Simulation summary

Compound  System  Functional  Remark  Result
β-Si3N4(0001) slab covered with 6.0 F/nm² and 6.0 NH/nm²  etch step (*N)2(*NH)SiF + HF(g) + HF(g) → (*N)(*NH)SiF2 + *NH + HF(g) (HF breaking the Si-N back bond (to *N), with a second HF as the proton's relay), 1.50 nm² cell  r²SCAN+rVV10  one edge is a state of the slab's back; the product has a lower form  highest occupied energy level of the slab relative to vacuum after the reaction step and removal of any gaseous product -6.26 eV; vacuum-referenced energy of the slab's lowest unoccupied state after reaction and desorption of any volatile product -1.64 eV
α-cristobalite SiO2(101) with 4.9 single silanols per nm²  reaction O-H* + La(iPrCp)3 → O-La(iPrCp)2* + iPrCpH (first ligand exchange), 1.63 nm² cell  r²SCAN+rVV10  -  highest occupied level of the slab relative to the vacuum level before the reaction -8.31 eV; vacuum-referenced LUMO level of the slab prior to the reaction -1.60 eV; highest occupied level of the slab relative to the vacuum level after the reaction and removal of any gaseous product -5.41 eV; E_LUMO − E_vac of the slab after reaction, with any gaseous byproduct removed -1.74 eV